DFT results

Crystal, Space group, System, Method, Average outward breathing displacement of the defect's nearest neighbours [Å], Maximum atomic displacement in the host lattice [Å]
CsCl-type CsI, -, "neutral missing I atom, 32 atoms per supercell", PBE, 0.013, 0.034
ScSi₂NbO₈, No. 119, "neutral Nb-on-Si antisite (site 1 of 2), 36 atoms per supercell", PBEsol, 0.164, 0.183
ordered AlAs₀.₅Sb₀.₅, No. 156, "neutral As-on-Sb antisite (site 3 of 3), 48 atoms per supercell", r2SCAN, -0.132, 0.185
GeSi₅, No. 44, "neutral Si-on-Ge antisite, 30 atoms per supercell", PBEsol, -0.039, 0.040
SbTe2, P-3m1, "neutral Sb vacancy, 27-atom cell", PBEsol, -0.034, 0.050
BiPd₂Sb, No. 187, "neutral missing Sb atom, 32 atoms per supercell", PBE, 0.146, 0.173
GeSi₂N₄, No. 11, "neutral missing Si atom (site 2 of 2), 28 atoms per supercell", PBE, 0.109, 0.158
Ru5Si3, Pbam, "neutral Ru vacancy (next to 8 Ru and 6 Si), 32-atom cell", r2SCAN, -0.008, 0.178
Zn3PbSn2P6, P-4m2, "neutral P vacancy (site 3 of 3), 24-atom cell", PBE, 0.047, 0.423
Ti2GeSiO8, C2, "neutral O vacancy (site 1 of 4), 24-atom cell", r2SCAN, -0.283, 0.737
MnGeO₃, No. 161, "neutral Mn-on-Ge antisite, 40 atoms per supercell", PBE, 0.139, 0.281
Pb3ZrTi2O9, Pm, "neutral Zr-on-Ti antisite (5-fold site), 30-atom cell", r2SCAN, 0.099, 0.124
ordered Ge₀.₅Si₂.₅N₄, No. 6, "neutral Ge-on-N antisite (site 6 of 8), 28 atoms per supercell", PBE, 0.119, 0.289
NiCoHfSi₂, No. 119, "neutral missing Co atom, 25 atoms per supercell", PBEsol, -0.185, 0.186
AlNiCo, No. 156, "neutral Ni-on-Co antisite, 27 atoms per supercell", PBEsol, 0.008, 0.014
Cs2SiAsP, Ima2, "neutral P-on-Si antisite, 30-atom cell", PBEsol, 0.019, 0.152
ordered GaAs₀.₈Sb₀.₂, No. 8, "neutral missing As atom (site 4 of 4), 30 atoms per supercell", PBEsol, -0.351, 0.481
NbVS₄, No. 187, "neutral missing Nb atom, 24 atoms per supercell", PBE+D3(BJ), -0.007, 0.055
Al4PAs3, Cm, "neutral P-on-As antisite (site 2 of 4), 32-atom cell", PBE, -0.064, 0.071
chalcopyrite MgSiP₂, No. 122, "neutral missing Mg atom, 32 atoms per supercell", PBE, -0.053, 0.083
Mg2GeSiO6, R3, "neutral Ge-on-Si antisite, 40-atom cell", PBE, 0.087, 0.105
ordered ZnS₀.₈Se₀.₂, No. 82, "neutral missing S atom, 30 atoms per supercell", PBE, -0.117, 0.633
ordered Ta₀.₁₂₅Nb₀.₈₇₅N, No. 42, "neutral missing N atom (site 3 of 3), 32 atoms per supercell", r2SCAN, 0.014, 0.021
AgCa, No. 63, "neutral Ag-on-Ca antisite, 24 atoms per supercell", PBEsol, -0.139, 0.177